DFT results

| compound | space group | functional | result |
|---|---|---|---|
| NiCr3V4 | Pmmm | r²SCAN | distance between the nearest vanadium and chromium atoms 2.51 Å; distance between the nearest vanadium and nickel atoms 2.53 Å |
| C11H8N2S | P21 | r2SCAN+rVV10 | distance between the nearest carbon and hydrogen atoms 1.08 Å; distance between the nearest carbon and nitrogen atoms 1.32 Å; nearest-neighbour C–C distance 1.37 Å; nearest-neighbour N–N distance 1.37 Å; distance between the nearest carbon and sulfur atoms 1.72 Å |
| GaNiSr6 | Amm2 | r²SCAN | distance between the nearest nickel and gallium atoms 2.37 Å; distance between the nearest strontium and nickel atoms 2.96 Å; distance between the nearest strontium and gallium atoms 3.34 Å; nearest-neighbour Sr–Sr distance 3.74 Å |
| Cs2AgF4 | I4/mmm | r²SCAN | distance between the nearest silver and fluorine atoms 2.14 Å; distance between the nearest cesium and fluorine atoms 3.00 Å |
| Ni12Hf2Si7 | P-3 | r²SCAN | distance between the nearest nickel and silicon atoms 2.25 Å; distance between the nearest hafnium and silicon atoms 2.79 Å |
| Zn3AsI2Cl | Pm | r2SCAN+rVV10 | distance between the nearest zinc and arsenic atoms 2.36 Å; distance between the nearest zinc and chlorine atoms 2.50 Å; distance between the nearest zinc and iodine atoms 2.59 Å |
| VCr3Rh4 | I4/mmm | r²SCAN | distance between the nearest chromium and rhodium atoms 2.62 Å; distance between the nearest vanadium and rhodium atoms 2.62 Å |
| NaTlUBr6 | P-31c | r2SCAN+U | distance between the nearest uranium and bromine atoms 2.80 Å; distance between the nearest sodium and bromine atoms 2.97 Å; distance between the nearest thallium and bromine atoms 3.32 Å |
| C8H16N6NiO4 | P21/c | r2SCAN+rVV10 | distance between the nearest nitrogen and hydrogen atoms 1.01 Å; distance between the nearest carbon and hydrogen atoms 1.09 Å; distance between the nearest carbon and nitrogen atoms 1.31 Å; distance between the nearest carbon and oxygen atoms 1.35 Å; distance between the nearest nickel and nitrogen atoms 1.85 Å |
| Bi2OS2 | Ibam | r2SCAN+rVV10 | distance between the nearest bismuth and oxygen atoms 2.34 Å; distance between the nearest bismuth and sulfur atoms 2.66 Å |
| PuPbNa2Te4 | P2/m | r2SCAN+rVV10 | distance between the nearest plutonium and tellurium atoms 3.04 Å; distance between the nearest sodium and tellurium atoms 3.18 Å; distance between the nearest lead and tellurium atoms 3.20 Å |
| YLa2Rb3S6 | C2/m | r2SCAN+rVV10 | distance between the nearest yttrium and sulfur atoms 2.79 Å; distance between the nearest lanthanum and sulfur atoms 2.90 Å; distance between the nearest rubidium and sulfur atoms 3.31 Å |
| C8H7N3S2 | P212121 | r2SCAN+rVV10 | distance between the nearest hydrogen and nitrogen atoms 1.01 Å; distance between the nearest carbon and hydrogen atoms 1.08 Å; distance between the nearest carbon and nitrogen atoms 1.35 Å; nearest-neighbour C–C distance 1.37 Å; distance between the nearest carbon and sulfur atoms 1.67 Å |
| Sn5MgTe6 | C2/m | r2SCAN+rVV10 | distance between the nearest magnesium and tellurium atoms 3.02 Å; distance between the nearest tin and tellurium atoms 3.12 Å |
| K2ZrNb6Cl18 | R-3 | r²SCAN | distance between the nearest niobium and chlorine atoms 2.46 Å; distance between the nearest zirconium and chlorine atoms 2.56 Å; distance between the nearest potassium and chlorine atoms 3.42 Å |
| RhSr2As | Amm2 | r2SCAN+rVV10 | distance between the nearest rhodium and arsenic atoms 2.47 Å; distance between the nearest strontium and rhodium atoms 3.02 Å; distance between the nearest strontium and arsenic atoms 3.03 Å |